crystal	case	theory	remark	electric quadrupole coupling constant C_Q of the O-17 nucleus [MHz]
a-GaZnO (Ga:Zn = 5:1)	O atom (bonded to 2 Ga and 1 Zn; 3.04 Å from the defect) at interstitial H (charge -1; as a hydroxyl; nearest metals Zn at 2.3 Å, Ga at 2.3 Å, Ga at 2.4 Å, Ga at 2.7 Å and Ga at 3.0 Å)	LAK on r2SCAN geometries	such values missed their lab check; a learned potential made the glass; metals trap two of the electrons; includes a lasting rearrangement of the glass	4.90